Computed values

SrCaMg4Al4N8 (P1), +0.75% biaxial strain in the (001) plane | HSE06 | maximum distance from Sr to its first-shell neighbors 2.867 Å | (001) out-of-plane strain -0.433 %
SrP3 (C2/m), at 3 GPa | r2SCAN | maximum distance from Sr to its first-shell neighbors 3.436 Å | volume strain ε_V -5.130 %
Sr2Ta2O7 (Cmc2_1, #36), +1% biaxial strain parallel to (001) | r2SCAN | maximum distance from Sr to its first-shell neighbors 2.899 Å | (001) out-of-plane strain -0.655 %
SrPd5Ga2 (Immm, #71), +2.4% biaxial strain parallel to (100) | r2SCAN | maximum distance from Sr to its first-shell neighbors 3.923 Å | (100) out-of-plane strain -2.687 %
Ba2SrY3Ag3Sn3 (Imm2, #44), -2% biaxial strain parallel to (100) | r2SCAN | maximum distance from Sr to its first-shell neighbors 3.307 Å | (100) out-of-plane strain 1.960 %
Sr4CuAg3Zn2 (Cm), +2% biaxial strain in the (001) plane | r2SCAN | maximum distance from Sr to its first-shell neighbors 4.076 Å | (001) out-of-plane strain -1.081 %
BaSr3Cd4Bi4S2 (Amm2), at 6 GPa | r2SCAN | maximum distance from Sr to its first-shell neighbors 2.824 Å | volume strain ε_V -10.97 %
Sr3Mg2P4 (C2/m), +1% biaxial strain in the (100) plane | r2SCAN | maximum distance from Sr to its first-shell neighbors 3.664 Å | (100) out-of-plane strain -0.439 %
SrCaIrAuIn4 (P1), +1% biaxial strain in the (001) plane | r2SCAN | maximum distance from Sr to its first-shell neighbors 3.666 Å | (001) out-of-plane strain -1.034 %
Sr2Ni2SnSi3 (Cm), +1.5% uniaxial strain along [100] | r2SCAN | maximum distance from Sr to its first-shell neighbors 3.679 Å | strain averaged over the two transverse directions -0.337 %
pseudowollastonite-type SrSiO3, +1.2% axial strain in the [010] direction | r2SCAN | maximum distance from Sr to its first-shell neighbors 2.760 Å | strain averaged over the two transverse directions -0.325 %
Sr2TaNO3 (Immm, #71), P = 4 GPa | HSE06 | maximum distance from Sr to its first-shell neighbors 2.833 Å | volume strain ε_V -2.501 %